Calculated properties

LAK on r2SCAN geometries predicts that an O atom (bonded to 2 In and 1 Zn; 3.39 Å from the defect) at interstitial H (charge +1; as a hydroxyl; nearest metals Zn at 2.6 Å, Zn at 2.6 Å, In at 2.8 Å, In at 2.9 Å and Ga at 3.2 Å) in amorphous InGaZnO4 of low density (5.24 g/cm³) (remark: such values missed their lab check; a learned potential made the glass) has a ¹⁷O QCC (C_Q) of 4.67 MHz.